DFT results

r²SCAN+rVV10 run on orthorhombic Tm3S4 [Pmmm, orthorhombic] (remark: 4f moments left out) finished: magnetization M = 0.00 μ_B/atom
DFT-PBEsol run on rhombohedral MgRh2Sn4 [R-3m, rhombohedral] finished: magnetization M = 0.00 μ_B/atom